Computed values

compound & space group & theory & density [g/cc] & energy of cohesion [eV per atom] \\
\hline
Li6MgO4 & R-3m & r2SCAN & 2.41 & 4.19 \\